Simulation summary

Formula & Case & Functional & Remark & Result \\
\hline
low-density a-InGaZnO₄ model with ρ = 5.24 g·cm⁻³ & O atom (bonded to 2 Ga and 1 Zn; to 2 Ga and 2 Zn without the defect; 3.66 Å from the defect) at interstitial H (charge +1; as a hydroxyl; nearest metals Ga at 2.5 Å, Zn at 2.5 Å, Zn at 2.9 Å, In at 3.1 Å and In at 3.4 Å) & r²SCAN & such values missed their lab check; a learned potential made the glass & C_Q(¹⁷O) 5.03 MHz; quadrupolar asymmetry parameter ηQ 0.27 \\
gas-phase reaction HfI4 + HOSiH2OSiH2OH → Hf(OSiH2OSiH2OH)I3 + HI & second reactant: a molecular model of a pair of neighbouring silanols; surface modeled: silica & ωB97X-D3(BJ) & the new group bends back onto the metal, which a surface may not allow & length of the newly formed Hf–O bond in the first product 1.92 Å; Mayer bond order of the first product's new hafnium–oxygen bond 1.08; Hirshfeld charge q(Hf) in the first product 0.54 e \\
Cu (copper) & copper-vacancy-assisted migration of copper-site tantalum, path: the lowest for long-range travel & GGA-PBEsol & - & Em 0.75 eV \\
fluorinated (110) surface of rutile SnO₂ bearing 9.3 F atoms per nm² & reaction Sn* + 4 F* + 2 HCl(g) → Sn vacancy + SnF2Cl2(g) + 2 HF(g) at a top Sn atom (originally bonded to 5 O and 1 F), periodic surface cell, 1.29 nm² in area & r2SCAN+rVV10 & this method missed its lab check on which materials etch; sensitive to the slab's thickness & overall ΔE per removed atom 5.16 eV \\
the (101) twin boundary in monoclinic ZrO2 & - & HSE & from thin grains and few k-points, so it can be tenths of an eV off; a lower structure may exist & calculated band gap 5.41 eV; highest occupied level minus bulk valence band maximum -0.04 eV; lowest unoccupied level relative to the bulk conduction band minimum 0.13 eV \\
amorphous phase of In-Ga-Zn-O with 5:1:3 cation stoichiometry & O atom (bonded to 1 In and 3 Zn; 3.77 Å from the defect) at an O vacancy holding one H (charge -1; as H on metal; the missing O was bonded to 2 In, 1 Ga and 1 Zn; nearest metals Ga at 2.0 Å, In at 2.2 Å, In at 2.2 Å, Zn at 2.3 Å and In at 3.4 Å) & HSE06 on r2SCAN geometries & such values missed their lab check; a learned potential made the glass; it may ionize in a larger cell; metals trap two of the electrons, and in HSE06 such forms are almost never as stable as charge +1 & C_Q(¹⁷O) 3.10 MHz \\
wurtzite ZnO co-doped with Li (8.33% of cation sites) and Ga (8.33% of cation sites) & zero stress, one Zn₄₀Li₄Ga₄O₄₈ special quasirandom structure (SQS) & HSE & not checked against measurements & longitudinal bulk acoustic wave velocity along the c axis, open circuit 6.12 km s⁻¹ \\
bare TiN(100) surface & C atom (in C6H18N3Sn; bonded to 3 H and N; one of 6 alike) of reacted Sn(NMe2)4 (split into C6H18N3Sn (on Ti) and C2H6N (on Ti)), θ = 0.86 nm⁻² & r2SCAN on r2SCAN+rVV10 geometries & other products may be lower & ground-state QTAIM charge of C 0.29 e; range (max − min) of C 1s shifts over like atoms in the initial-state approximation 0.41 eV \\
MoO₂I* → MoO₂* + I* on Mo(110) & - & harmonic transition-state theory on RPBE//rev-vdW-DF2 & a bond is so stretched that an adsorbate may be little more than its pieces & log10 of the forward rate constant in s⁻¹ at 200 °C 11.5; log10 of the forward rate constant in s⁻¹ at 300 °C 11.6; log10 of the forward rate constant in s⁻¹ at 400 °C 11.7 \\
amorphous Si₂N₂O (1.7 NH₂/nm², 3.4 OH/nm², 3.4 NH/nm²) & HfCl4 adsorbed, 1.18 nm² of surface per supercell & ωB97M-V//r2SCAN+rVV10 & not checked against measurements; includes a surface proton's move; one patch of a glass that a learned potential made; the slab has a lower form & E_ads of the molecule (negative = bound) -1.93 eV \\
amorphous In-Ga oxide (In:Ga = 1:1) & O atom (bonded to 2 In and 1 Ga; 2.52 Å from the defect) at interstitial H (charge -1; as a hydroxyl; nearest metals Ga at 2.4 Å, Ga at 2.5 Å, Ga at 2.5 Å, Ga at 2.8 Å and In at 2.9 Å) & HSE06 on r2SCAN geometries & such values missed their lab check; a learned potential made the glass; it may ionize in a larger cell; metals trap two of the electrons, and in HSE06 such forms are almost never as stable as charge +1; includes a lasting rearrangement of the glass & C_Q(¹⁷O) 5.19 MHz \\
aqueous ligand exchange reaction [SiO₂(OH)₂]²⁻ + HF → [SiO₂F(OH)]²⁻ + H₂O & - & DLPNO-CCSD(T)/CBS//B3LYP-D4 plus ωB97M-V/SMD solvation with no outer waters & not checked against measurements, and ωB97M-V/SMD's mean absolute error on binding constants is 8.1 log units & log K value for the reaction at 25 °C 10.2 \\
reaction Ir(Me-amd)(CO)2* → Ir(CO)2* + Me-amd* on Ir(111) & Me-amd: N,N'-dimethylacetamidinate & harmonic transition-state theory on optB88-vdW//rev-vdW-DF2 & the same calculation in rev-vdW-DF2 missed its lab check on barriers; DFT didn't follow the whole path & log10 of the forward rate constant in s⁻¹ at 200 °C 6.8; log10 of the forward rate constant in s⁻¹ at 300 °C 7.4; log10 of the forward rate constant in s⁻¹ at 400 °C 7.9; log₁₀(k_−1/s⁻¹), reverse step, per site with θ = 1 for each reacting adsorbate, T = 300 °C 7.0; log10 of the fraction of gas-phase collisions with the surface that lead to reaction at 300 °C 0.0 \\
α-cristobalite SiO₂(101) with a single-silanol density of 4.9 nm⁻² & band of the rock of CH3 bonded to N (mixed with the C-C stretch of CH bonded to two C and Hf; the 2nd highest in wavenumber of 3 such; 3 modes per cell) at the reacting site after the step O-H* + HfCp(NMe2)3 → O-Hf(C5H5)(NMe2)2* + HNMe2, computational cell 1.6 nm² in area & rev-vdW-DF2 & not checked against measurements; the product may have lower forms & infrared band strength per cell for out-of-plane polarisation 13 km/mol \\
fcc Cu(111) / δ-Ni2Si(010) junction & bottom layer named first, 20:3 surface-cell coincidence, residual strain ≤ 2.3%, close-packed rows at 1° to those of the preceding crystal & r2SCAN + Landauer transport & this method missed its lab check on sharp joins of pure metals; an idealized interface; may not be converged & area-normalized resistance 0.943 fΩ m²; mean electron reflection probability for incidence from the lower Cu 60.0 %; mean electron reflection probability, upper Ni₂Si side 24.5 %; areal Landauer conductance 0.4478 ×10¹⁵ S/m² \\
reaction HF + SiH₂F(GeH₃) → SiH₂F₂ + GeH₄ in aqueous solution & 1 mol dm⁻³ in pure water, undissociated forms, no explicit solvent & DLPNO-CCSD(T)/CBS//B3LYP-D4 plus ωB97M-V/SMD solvation & checked against only a few measurements; the continuum hydrates HF too weakly & ΔG_rxn at 25 °C -128.7 kJ mol⁻¹ \\
gas-phase reaction InH2Et → InH2 + Et & - & CCSD(T)//PBE0-D3(BJ) & not checked against measurements & BDE_298 248.8 kJ mol⁻¹ \\
gaseous TiF & name: titanium monofluoride & r2SCAN-D4//ωB97X-D3(BJ) & the doublet is spin-contaminated, so the true gap may differ much & doublet–quartet electronic energy gap (ED − EQ) 0.49 eV \\
•N=Si2 center near the Si₃N₄ interface with polar GaN surfaces & 2.4 Å into the amorphous Si3N4 from interface 2, the N face, (000-1), of GaN against Si3N4, total charge 0, reaction: N-H + H′2 → N-H′ + HH′ & r2SCAN+rVV10 & one path at one site in one model; an end point may not be fully relaxed; more than one step, with one saddle converged; not checked against measurements & TS energy vs. isolated neutral passivated site + H₂(g) 1.41 eV \\
N_1 on Ru(0001) & - & RPBE & not checked against measurements & adsorption energy relative to the free atom (negative = bound) -5.905 eV \\
amorphous Al2O3 with 7.2 OH per nm² & reaction O-H* + Mo(NtBu)2(NMe2)2 → O-Mo(NtBu)2(NMe2)* + HNMe2 (Mo(NtBu)2(NMe2)2 = bis(tert-butylimido)bis(dimethylamido)molybdenum) at a full inhibitor layer of acetylacetone (enol) (bound by Hacac + OH* → C5H7O2* + H2O; 3.6 per nm²), less one molecule per cell,, 1.11 nm² cell & HSE06-D3(BJ)//r2SCAN+rVV10 & not checked against measurements; one patch of a glass that a learned potential made; the slab has a lower form & reaction energy to the adsorbed products, relative to the separated reactants 0.59 eV; overall energy change of reaction from isolated reactants to isolated products 0.54 eV \\
otherwise hydrogen-covered silicon (001)-(2×1) surface & reaction Ge2H6(g) → Ge2H5* + H* (dissociative adsorption) at the two atoms of one dimer (bare Si and bare Si), slab model with a 2.36 nm² lateral cell & transition-state theory on HSE06-D3(BJ)//r2SCAN+rVV10 with a ωB97M-V cluster correction & r2SCAN+rVV10 missed its lab check on barriers & log10 r (r in s⁻¹ per free site), from the gas phase at 1 Torr and 400 °C 2.8; log10 r (r in s⁻¹ per free site), from the gas phase at 1 Torr and 600 °C 2.5; log10 r (r in s⁻¹ per free site), from the gas phase at 1 Torr and 800 °C 2.4; log10 r (r in s⁻¹ per free site), from the gas phase at 1 Torr and 1000 °C 2.3; base-10 logarithm of the rate constant (s⁻¹) at 400 °C, with the adsorbed state as the initial state 9.8; base-10 logarithm of the rate constant (s⁻¹) at 600 °C, with the adsorbed state as the initial state 10.4 \\
gas-phase reaction As(NMe2)3 + H2O → As(NMe2)2(OH) + HNMe2 & - & ωB97M(2)//PBE0-D3(BJ) & not checked against measurements; the barrier from the reactants' complex may be much higher & single-step enthalpy of the transition state relative to separated reactants at 298 K 72.9 kJ mol⁻¹ \\
gas-phase ion-pair formation e⁻ + iPr-amd → (CH3)2CHNC(CH3)NC(CH3)2⁺ + H⁻ + e⁻ & parent molecule: the neutral radical of the N,N'-diisopropylacetamidinato ligand & PBE0-D3(BJ)//ωB97X-D3(BJ) & not checked against measurements & thermochemical onset at 0 K 8.38 eV \\
surface step CHCHCHCHCHC(ads) → CHCCHCHCHC(ads) + H(ads) on CsCl-structured RuSi(110) with mixed Ru/Si termination & - & r2SCAN+rVV10//rev-vdW-DF2 & not checked against measurements & reaction energy at infinite separation of the adsorbed species 0.20 eV \\
gaseous allyl & name: allyl radical & r2SCAN-D4//ωB97X-D3(BJ) & this method's mean absolute error is over its lab check's limit & EA (adiabatic) 0.34 eV \\
overlayer of SiH₃ species on the ZrSi₂(021) slab terminated by Si atoms (bulk axes c < a < b) & slab area 0.92 × 10⁻¹⁴ cm² per cell & optB88-vdW//rev-vdW-DF2 & not checked against measurements; at best metastable in rev-vdW-DF2 & mean reaction energy per adsorbate for forming the adlayer from SiH₄(g) and H₂(g), at 8.7 nm⁻² -0.22 eV; mean reaction energy per adsorbate for forming the adlayer from SiH₄(g) and H₂(g), at 9.8 nm⁻² -0.02 eV \\
a-HfO₂ with an OH site density of 6.7 sites/nm² & reaction O-H* + Hf(NMe2)4 → O-Hf(NMe2)3* + HNMe2 (Hf(NMe2)4 = tetrakis(dimethylamido)hafnium) at a full inhibitor layer of (diethylamino)trimethylsilane (bound by SiMe3(NEt2) + H* → SiC3H9* + C4H11N; 2.5 per nm²), 1.19 nm² of surface per supercell & rev-vdW-DF2//r2SCAN+rVV10 & not checked against measurements; a surface atom is drawn up, over an unknown barrier; one patch of a glass that a learned potential made & reaction energy to the adsorbed products, relative to the separated reactants -0.33 eV; overall energy change of reaction from isolated reactants to isolated products -0.05 eV \\
the aqueous equilibrium [AsO2(HO2)(OH)]⁻ ⇌ [AsO3(HO2)]²⁻ + H⁺ & ligand, in any protonation state: peroxide & PBE0-D3(BJ)/SMD//B3LYP-D4 with no outer waters and a literature proton hydration energy & the same calculation in ωB97M-V/SMD missed its lab check; the method's mean absolute error on like measurements is 4.1 log units & pK_a at 25 °C 13.7 \\
Mo impurity at the Σ9 (114)[11̄0] symmetric tilt grain boundary in body-centered cubic W & replacing W at the most compressed boundary site, coverage of one solute atom per 0.85 nm² & r²SCAN & this method missed its lab check & energy change on moving the solute from a substitutional site in bulk W to the segregation site -0.03 eV \\
amorphous In-Ga-Zn oxide (In:Ga:Zn = 2:1:1) & In atom (neighbours O at 2.10, 2.12, 2.15, 2.30 and 2.44 Å; nearest metal Ga at 3.16 Å; 4.57 Å from the defect) at an O vacancy (charge +1; the missing O was bonded to 1 In, 1 Ga and 1 Zn; nearest metals Ga at 1.7 Å, In at 1.9 Å, Zn at 2.0 Å, Ga at 3.2 Å and Zn at 3.5 Å) & LAK on r2SCAN geometries & a learned potential made the glass; this form is never the stable one in HSE06 & s-orbital spin population in the atom's PAW sphere 0.005 electrons; p component of the local spin magnetization in the PAW sphere 0.005 electrons; d-orbital spin population in the atom's PAW sphere 0.002 electrons \\
second transition state in the aqueous cleavage of the Zn-O bond of Zn(OH)(H2O)2-OSn(OH)3 (a cluster model of an oxide of In, Ga, Zn or Sn, such as IGZO or ITO) by oxalic acid & 3 further explicit waters, etchant at 1 mol/L, a path on which the metal first binds the new group; at this point: Zn-O forms & B3LYP-D4/C-PCM & the vibrations don't confirm a saddle & length of the Zn–O bond to the leaving group 1.991 Å; imaginary-mode frequency νi (magnitude) 29 cm⁻¹; Zn···O distance for the bond being formed 3.051 Å; angle of the bond being formed to the leaving-group bond 59 deg \\